Formula	Space group	Method	Remark	Magnetic moment per atom [μB/atom]
PrPdZn	P-62m	r²SCAN	4f moments left out	0.0
AgIn3As2S2	P-4m2	HSE06+D3	-	0.0
rhombohedral C4Ti3W	No. 166	r²SCAN	-	0.0
tetragonal Al8PdSc2	No. 123	r²SCAN	-	0.0
tetragonal Ag2F6Te	No. 136	r2SCAN+rVV10	-	0.0
tetragonal Ag8Ga8HgMg15Te32	No. 82	HSEsol	-	0.0
ScAsTe	P4/nmm	r2SCAN+rVV10	-	0.0
rhombohedral yttrium carbodiimide	No. 167	HSE	-	0.0
tetragonal AlLiO4Si	No. 82	r²SCAN	-	0.0
tetragonal chromium oxide trifluoride	No. 76	r2SCAN+U	-	0.2
monoclinic tristrontium tungstate	No. 14	r²SCAN	-	0.0
Zr5Se8	Cm	r²SCAN	-	0.0
triclinic F48GePb7Rb24	No. 1	r²SCAN	-	0.0
tetragonal HfO4Zn2	No. 91	HSE	-	0.0
triclinic F4MnSn	No. 2	r2SCAN+U	-	0.0
orthorhombic Bi2In4O9	No. 55	r²SCAN	-	0.0
Cu16Cd8Si8TeSe24S7	Cm	r2SCANh	-	0.0
cubic Be4MoOs	No. 216	r²SCAN	-	0.0
tetragonal Dy2LiPd5	No. 139	r²SCAN	4f moments left out	0.0
monoclinic sodium yttrium pyrophosphate	No. 11	r²SCAN	-	0.0
itsiite (B2Ba2CaO14Si4)	-	PBE0	-	0.0
1T-platinum ditelluride	-	optB88-vdW	-	0.0
tetragonal CeRu2Si2	No. 139	r²SCAN	-	0.2
CaCdSiSe4	Ama2	r2SCAN+rVV10	-	0.0
hexagonal Al5Ca	No. 191	r²SCAN	-	0.0
monoclinic CdNb2O9Sn3	No. 8	r²SCAN	-	0.0
monoclinic Al15As8Bi8Ru	No. 5	r2SCAN+rVV10	-	0.0
orthorhombic GaLa4Pt3	No. 25	r²SCAN	-	0.0
tetragonal Cu2GeMgTe4	No. 121	r²SCAN	-	0.0
monoclinic Ba5O2Sb2	No. 9	r²SCAN	-	0.0
Cu8HgMn7O16	P-1	r2SCAN+U	-	0.8
rhombohedral Ge2Te3	No. 166	optB86b-vdW	-	0.0